formula	space group	system	functional	remark	result	experimental value
Ti$_3$Cu	#221	-	LDA	-	density of states within about 0.2 eV of the Fermi level 1.657 states/eV per atom; mean Fermi velocity 1.713 10⁵ m/s	-
CrFe$_5$Al$_4$	#123	-	r2SCAN	doubtful: the cell isn't fully relaxed	density of states within about 0.2 eV of the Fermi level 0.700 states/eV per atom; spin polarisation near the Fermi level 0.74 %; largest spin moment on one atom 2.442 μB; orbital moment of the most magnetic element 0.033 μB	-
VSiO$_2$	#166	-	PBEsol	-	density of states within about 0.2 eV of the Fermi level 0.634 states/eV per atom; mean Fermi velocity 3.616 10⁵ m/s	-
Pb$_2$NbTaO$_6$	#123	at 8 GPa	r2SCAN	-	density of states within about 0.2 eV of the Fermi level 0.399 states/eV per atom	-
CrNb$_2$CN$_2$	#164	-	AM05	-	density of states within about 0.2 eV of the Fermi level 0.318 states/eV per atom; spin polarisation near the Fermi level -5.60 %; largest spin moment on one atom 2.534 μB	-
Ti$_2$W$_7$	#164	on the lattice of Hf2W7	PBEsol	-	density of states within about 0.2 eV of the Fermi level 0.801 states/eV per atom	-
Hf$_2$PdNi$_3$Al$_2$	#156	-1.5% uniaxial strain along [11-20], other dimensions held	PBEsol	-	density of states within about 0.2 eV of the Fermi level 0.591 states/eV per atom; energy relative to the unstrained cell 3.116 meV/atom; uniaxial stress, positive in tension -4.136 GPa	-
MnFe$_3$Pt	#107	-	LDA (VWN)	-	density of states within about 0.2 eV of the Fermi level 1.318 states/eV per atom; spin polarisation near the Fermi level -10.12 %; largest spin moment on one atom 2.762 μB	-
MgTiZn	#129	-	r2SCAN	-	density of states within about 0.2 eV of the Fermi level 0.610 states/eV per atom	-
VRh3	Pm-3m	+2.4% biaxial strain in the (111) plane	HSE06	-	density of states within about 0.2 eV of the Fermi level 0.385 states/eV per atom; mean Fermi velocity 7.114 10⁵ m/s	-
BaSrMnSbO6	F-43m	-	LDA	-	density of states within about 0.2 eV of the Fermi level 0.155 states/eV per atom; spin polarisation near the Fermi level 99.63 %; largest spin moment on one atom 3.466 μB	-
TaCrIrNi	#47	-	PBEsol+SOC	-	density of states within about 0.2 eV of the Fermi level 0.836 states/eV per atom; largest spin moment on one atom 0.118 μB; largest orbital moment on one atom, in size 0.003 μB	-
Au$_2$NiSn	#160	+1.8% shear strain between [1-100] and [0001]	HISS	-	density of states within about 0.2 eV of the Fermi level 0.335 states/eV per atom; mean Fermi velocity 9.549 10⁵ m/s; energy relative to the unstrained cell 0.320 meV/atom; shear stress 0.257 GPa	-
VRuCoCd	#99	-	r2SCAN	-	density of states within about 0.2 eV of the Fermi level 0.492 states/eV per atom; shear modulus (Hill average) 75.90 GPa; Young's modulus (Hill average) 199.8 GPa; elastic constant C11 306.1 GPa; elastic constant C12 145.8 GPa; elastic constant C13 141.5 GPa	-
V$_7$Ru	#139	-4.5% uniaxial strain along [001]	r2SCAN+rVV10	-	density of states within about 0.2 eV of the Fermi level 0.936 states/eV per atom; energy relative to the unstrained cell 20.67 meV/atom; uniaxial stress, positive in tension -11.41 GPa	-
CrPt$_4$NiP	#123	-	BEEF-vdW	-	density of states within about 0.2 eV of the Fermi level 0.921 states/eV per atom; spin polarisation near the Fermi level 81.86 %; largest spin moment on one atom 2.953 μB	-
Pt$_2$Ag$_3$	#139	-	r2SCAN	-	density of states within about 0.2 eV of the Fermi level 0.404 states/eV per atom; shear modulus (Hill average) 41.25 GPa; Young's modulus (Hill average) 113.7 GPa; elastic constant C11 252.8 GPa; elastic constant C12 100.0 GPa; elastic constant C13 130.0 GPa	-
RbBiH6	Pmmm	at 2.5 GPa	r2SCAN+D3(BJ)	-	density of states within about 0.2 eV of the Fermi level 0.181 states/eV per atom	-
auricupride (AuCu$_3$)	-	-	PBEsol	-	density of states within about 0.2 eV of the Fermi level 0.289 states/eV per atom; shear modulus (Hill average) 54.71 GPa; Young's modulus (Hill average) 148.1 GPa; elastic constant C11 210.9 GPa; elastic constant C12 146.8 GPa; elastic constant C44 78.24 GPa	C11 190.7 GPa (single crystal), C12 138.3 GPa (fcc, single crystal, ordered), C44 66.3 GPa (single crystal); AuCu3 (fcc, Fm-3m): Young's modulus 114.74 GPa (polycrystal)
TiTaCu$_5$Pt	#25	-3.6% biaxial strain in the (001) plane, other dimensions held	PBEsol	-	density of states within about 0.2 eV of the Fermi level 0.628 states/eV per atom; energy relative to the unstrained cell 46.88 meV/atom; mean in-plane stress, positive in tension -17.22 GPa	-
CrC	Cmcm	on the lattice of CrB	r2SCAN	-	density of states within about 0.2 eV of the Fermi level 0.711 states/eV per atom; mean Fermi velocity 3.314 10⁵ m/s	-
HfAuSi$_2$	#129	-	rev-vdW-DF2	-	density of states within about 0.2 eV of the Fermi level 0.403 states/eV per atom	-
V2IrRh	Cmmm	+5.4% shear strain between [100] and [001]	r2SCAN+SOC	-	density of states within about 0.2 eV of the Fermi level 0.584 states/eV per atom	-
Al2GaP2As	I4mm	-	SCAN	-	density of states within about 0.2 eV of the Fermi level 0.389 states/eV per atom	-